bimolecular gas-phase exchange TiI4 + Al(C2H5)3 → Ti(C2H5)I3 + Al(C2H5)2I; transition-state theory with Eckart tunneling on ωB97M-V//ωB97X-D3(BJ) (remark: not checked against measurements; overstated, as the saddle lies below the reactants); log10 of the rate constant in cm³ molecule⁻¹ s⁻¹ (100 °C, high-pressure limit) -14.7; log10 of the rate constant in cm³ molecule⁻¹ s⁻¹ (200 °C, high-pressure limit) -14.9; log10 of the rate constant in cm³ molecule⁻¹ s⁻¹ (300 °C, high-pressure limit) -15.0; log10 of the rate constant in cm³ molecule⁻¹ s⁻¹ (400 °C, high-pressure limit) -15.1
[Mn(NH3)(H2O)6]²⁺ dissolved in water, pentagonal bipyramidal, sextet; B3LYP-D4/C-PCM with no outer waters; highest harmonic wavenumber 3844 cm-1
gaseous HfCl3(NHMe)⁺, doublet, cation of: trichloro(methylamido)hafnium; ωB97X-D3(BJ); Hf-Cl distance (center to ligand) 2.285 Å; Hf-N distance 2.218 Å; smallest Cl-Hf-Cl angle 115 degrees; largest Cl-Hf-Cl angle 116 degrees; smallest Cl-Hf-N angle 101 degrees; largest Cl-Hf-N angle 104 degrees
L12 Al3Sc(111)/L12 Al3Sc(111) interface with 27.7 × 10¹⁴ O atoms/cm², stacking from bottom to top, close-packed rows parallel, leads aligned; r²SCAN (remark: this method missed its lab check; an idealized interface; the parted faces rebuild; a lower structure may exist); work of separation (at the weakest cut) 2.27 J/m²
rutile SnO2 (P4_2/mnm), point defect S_O, using elemental reference phases for the atomic chemical potentials; HSE (remark: not checked against measurements); formation energy with Fermi level in mid gap 4.18 eV; most stable charge with Fermi level in mid gap 0.00 e; formation energy with Fermi level at valence band top (charge +4) -1.14 eV; formation energy with Fermi level at valence band top (charge 0) 4.18 eV
single layer of Ga2Se3 adopting an α-In2Se3-type lattice, -4% equibiaxial strain, relaxation seeded with a polar structure, top/bottom metal coordination 6/4; r²SCAN (remark: not checked against measurements); valence band maximum relative to the vacuum above -5.998 eV; conduction band minimum relative to the vacuum above -4.722 eV
RuO4 adsorbed on bare W(110), coverage 0.88 per nm², intact; rev-vdW-DF2 (remark: partly dissociated, with a bond stretched by over 18%; at best metastable, as a reacted form is lower in r2SCAN+rVV10); shortest bond from adsorbate O to surface W 2.08 Å
CF4 adsorbed at the hydroxylated (001) surface of anatase TiO2, with a terminal OH density of 4.7 nm⁻², non-dissociative adsorption, θ = 0.78 nm⁻²; ωB97M-V//r2SCAN+rVV10 (remark: not checked against measurements; the real surface's reconstruction is left out); adsorption energy (negative if bound) -0.26 eV
(Ca, Si)-codoped w-AlN with Ca on 16.7% and Si on 16.7% of cation sites, (0001) film, εxx = εyy = +2%, single SQS cell (Al32Ca8Si8N48); LDA (remark: not checked against measurements); lattice constant a 3.225 Å; lattice constant c 4.958 Å
amorphous SiCN:H dielectric whose H atomic fraction is 39% (represented by Si36N22C28H54), reaction Si-CH3 + NH3 → Si-NH2 + CH4 of one molecule with one Si-CH3 bond, average of 3 typical bonds; rev-vdW-DF2 on r2SCAN+rVV10 geometries (remark: barely checked against measurements; the glass is a bond-switching model; probably about 0.2 eV too low, to judge by coupled cluster on molecules); transition-state energy (relative to the free gas and the empty glass) 2.15 eV
nitrogen substituting for oxygen in amorphous indium zinc oxide with In:Zn = 1:5, O site originally coordinated by four Zn atoms at 1.94, 1.94, 2.03 and 2.14 Å; r²SCAN (remark: a learned potential made the glass; not checked against measurements, and a related check on crystals missed; a single hole may be bound too weakly; one site in one model); transition level below conduction band (+1/0) 0.67 eV; transition level above valence band (+1/0) 0.20 eV
O2 adsorbed on bare TiN(100), coverage 0.86 per nm², intact; RPBE; shortest bond from adsorbate O to surface Ti 1.95 Å